Computed values

Within DFT (r2SCAN), V₅Pd₂Au₄(107) surface [I4/mmm, No. 139] is found to have a WF of 4.06 eV.

The (10-17) surface of YCoSi2 [R-3m] (no spin) was studied in DFT (r2SCAN), where its WF equals 3.83 eV.

Within DFT (r2SCAN), Re₂TcO₇(100) surface [I4̄m2, No. 119] is found to have a WF of 5.22 eV.

MnOs₂O₆(021) surface [C2/m, No. 12] was studied in DFT (r2SCAN), where its WF equals 5.86 eV.